DFT results

Calculations on CaMg2Al2 (Cm) with PBEsol yield an electronic density of states near the Fermi level (within about 0.2 eV) of 0.403 states/eV per atom.
Calculations on trigonal ZrMoN2 (P-3m1, No. 164) (+3% biaxial strain in the (11-20) plane) with LDA yield an electronic density of states near the Fermi level (within about 0.2 eV) of 0.294 states/eV per atom, a strain energy per atom of 38.16 meV atom⁻¹ and a mean in-plane normal stress in the tension-positive convention of 18.74 GPa.